Calculations on a free-standing 2D crystal of Hf3S4Se2 (space group #157) (4-layer-thick film) with vdW-DF3-opt2 (remark: doubtful) yield an electron affinity χ of 5.2 eV.